Calculated properties

Compound, Case, Method, Remark, Result
surface reaction CH3CH2I_ads → CH3CHI_ads + H_ads on Mo(110) with 10.7 × 10¹⁴ cm⁻² of preadsorbed CO, lateral cell area: 1.12 nm², optB88-vdW//rev-vdW-DF2, "the same calculation in rev-vdW-DF2 missed its lab check on clean surfaces' barriers; the layer rearranges into a higher form than its reference, and a lower one may exist; an adsorbed state may be short-lived", reverse activation barrier from the separately adsorbed products 0.67 eV
uncovered In0.5Ga0.5As (110) crystal face, "etch step *GaF + HF(g) → *GaF-F + H (on 1 As) (HF splitting its H-F bond; once the site has reacted with 1 HF), 1.46 nm² slab model", RPBE//r2SCAN+rVV10, not checked against measurements; the alloy is an ordered stand-in, binding energy of the reactant to the surface (negative if bound) -0.59 eV; ΔE_rxn from isolated reactants to product 0.22 eV
non-crystalline In–Ga–Zn oxide with [In]:[Ga]:[Zn] = 3:2:1, "O atom (bonded to 2 In and 1 Ga; 3.09 Å from the defect) at an O vacancy holding one H (charge +1; as H on metal; the missing O was bonded to 1 In, 1 Ga and 2 Zn; nearest metals In at 2.0 Å, Zn at 2.1 Å, Zn at 2.3 Å, Ga at 2.5 Å and In at 3.6 Å)", r2SCAN, "not checked against measurements; a learned potential made the glass; includes a lasting rearrangement of the glass; without the cell's charged background, about 0.2 eV higher per unit of positive charge; with the core hole its sign may differ", initial-state oxygen 1s core-electron binding energy minus its mean value in the film without defects 0.26 eV; initial-state O 1s core-level binding energy shift relative to the same atom in the defect-free structure -0.08 eV
OH-terminated α-cristobalite SiO2(101) bearing 4.9 single Si–OH groups per square nanometer, "C atom (in C3H8O3V; bonded to H, O and 2 C) of the adsorbed product of the step O-VO(OiPr)2* + H2O → O-VO(OH)(OiPr)* + iPrOH (earlier: VO(OiPr)3 binds at O-H and loses OiPr as iPrOH), adsorbed at a surface density of 0.61 × 10¹⁴ per cm²", HSE06 ΔSCF on r2SCAN+rVV10 geometries, not checked against measurements; the product may have lower forms, "core-level C 1s binding-energy shift (relative to C bonded to H, O and 2 C in gaseous VO(OiPr)3) 0.22 eV"
B4 GaN with 2.08% P occupancy of the anion site, unstrained Ga48PN47 supercell, r2SCAN, not checked against measurements, piezoelectric coupling coefficient kt^2 1.2 %
bare W(110), "band of the wag of CH2 bonded to C and Ru (2 modes per cell) at the reacting site after the step Ru(dmbd)(CO)3 → Ru(dmbd)(CO)2* + CO* (dmbd = 2,3-dimethylbutadiene), 1.1 nm² cell", r2SCAN+rVV10, not checked against measurements; the product may have lower forms, IIR per cell (E ⊥ surface) 0.1 km/mol
near-interfacial B_Si defect with H incorporated in SiO2-on-Si(001), 7.8 Å from interface 1 on the Si side, r2SCAN, one site in one model; one charge is only metastable; the passivant doesn't stay bonded at the defect; the same calculation in HSE06 missed its lab check, "Et − Ev (-1/-2), Si 1.32 eV"
bare a-InGaZnO4 (amorphous InGaZnO4) surface, "gain peak (mostly the antisymmetric C-H stretch of CH3 bonded to Al) in the infrared difference spectrum (after less before, reacting groups only, field normal to the surface, 20 cm-1 line width) of the step AlMe2* → AlMe* + Me* (earlier: AlMe3 monomer dissociates at its bond to Me), A_cell = 1.2 nm²", r2SCAN+rVV10, "such values missed their lab check in r2SCAN+rVV10; one small patch, and a learned potential made the glass; the product may have lower forms", band position (harmonic approximation) 3096 cm⁻¹
reaction Ru(acac)2(CO)2* → Ru(CH3C(O)CC(CH3)O)(acac)(CO)2* + H* on Al-terminated RuAl(100) precovered with 1.9 CH3CH(CH2)CH3 per nm², "1.61 nm² cell, acac: acetylacetonate", harmonic transition-state theory on r2SCAN+rVV10//rev-vdW-DF2, "the same calculation in rev-vdW-DF2 missed its lab check on clean surfaces' barriers; any barrier to entering the layer is left out; may be too fast, as any rise to the separated fragments isn't counted", "log₁₀ of the reaction probability per gas-surface collision at 300 °C, without blocking by the layer 0.0"
non-crystalline In–Ga–Zn oxide with [In]:[Ga]:[Zn] = 1:3:2, "O atom (neighbours Ga at 1.86 Å (which has 4 O), Ga at 1.91 Å (4 O), Ga at 1.93 Å (4 O)), pristine, quenched model 5, 1 eV broadening, energies calibrated against the measured ZnO peak", r2SCAN with a full core hole, such values missed their lab check; a learned potential made the glass, oxygen K-edge XAS onset (0.25 Mb cross-section threshold) 533.07 eV; center of gravity of the O K-edge absorption from 528 to 548 eV 538.74 eV; O K-edge XANES peak energy (peak 1 of 3) 534.9 eV; O K-edge absorption peak energy (2nd of 3 peaks) 537.5 eV; energy of the 3rd of 3 absorption maxima at the oxygen K edge 543.9 eV
HCl-induced Y–O bond scission in Y(OH)2(H2O)-OSi(OH)3 (a cluster representing yttrium silicate) in water, "pathway with the new ligand coordinating to the metal first, 3 additional explicit waters, preformed etchant complex at 1 mol/L", ωB97M-V/SMD//B3LYP-D4, "this method missed its lab check; includes the metal's uptake of water; the metal may hold too few waters; forms with a further bridge, which can be much lower, were left out", "relative free energy of the product complex (PC) at 25 °C, with the sum of the isolated reactants set to zero -93.3 kJ/mol"
PtSSe (Se-Pt-S from the top) on ZrS2 in the AbC AbC stacking, "anion positions in capital letters, lowest plane first, strained to remove the lattice mismatch", HSE06 on r2SCAN+rVV10 geometries, not checked against measurements, "VBM relative to the vacuum level above (at 0.24 of the way from Γ to K) -5.932 eV; layer-resolved VBM weight (layer 1, numbered bottom to top) 20 %; layer-resolved VBM weight (layer 2, numbered bottom to top) 80 %; E_CBM(M) − E_vac (top side) -4.498 eV; wavefunction weight on layer 1 from the bottom at the conduction band edge Ec 99 %; wavefunction weight on layer 2 from the bottom at the conduction band edge Ec 1 %"
"bare θ-TaN(0001), ending in Ta", "O atom (in C6MoO6; bonded to C, and to 3 Ta of the surface; one of 2 alike) of reacted Mo(CO)6 (split into C5MoO5 (on Ta) and CO (on Ta)), coverage 1.12 per nm²", r2SCAN on r2SCAN+rVV10 geometries, "the surface is metastable, as it has a lower form; other products may be lower", "Q_Bader of O (ground state) -1.15 e; Bader charge on O in the core-hole state, including the charge of the hole -0.75 e; adsorbate Bader electron gain in the core-hole state (overstates charge transfer) 0.75; difference between the highest and lowest initial-state O 1s shifts of like atoms 0.09 eV"
the reaction O2* → 2 O* on Rh(100), -, harmonic transition-state theory on rev-vdW-DF2, this method missed its lab check on barriers; it probably has a faster way to split; the saddle is mainly another motion than the bond's breaking, "200 °C forward rate constant, log10(k/s⁻¹) 12.0; 300 °C forward rate constant, log10(k/s⁻¹) 12.1; 400 °C forward rate constant, log10(k/s⁻¹) 12.1; log10(k_rev/s⁻¹) at 300 °C, per site at unit coverages -9.9; common logarithm of the reaction probability per molecule striking the surface from the gas at 300 °C 0.0"
CaTiO3 perovskite with combined La_Ca and K_Ca substitution (1 and 1 per 8 f.u.), "lowest arrangement found, stress-free, space group R3", PBEsol, not checked against measurements, computed energy gap 2.67 eV
a-GaZnO (Ga:Zn = 1:2), "Zn atom (neighbours O at 1.90, 1.99 and 2.00 Å; H at 1.68 Å; nearest metal Zn at 2.56 Å; 1.68 Å from the defect) at interstitial H (charge -1; as H on metal; nearest metals Zn at 1.7 Å, Zn at 1.7 Å, Zn at 2.6 Å, Ga at 2.7 Å and Zn at 2.7 Å)", HSE06 ΔSCF on r2SCAN geometries, "not checked against measurements; a learned potential made the glass; usually not the lowest form at this charge; without the cell's charged background, about 0.2 eV higher per unit of positive charge", Zn 2p core-level shift (CLS) from the mean Zn binding energy in the pristine film 0.00 eV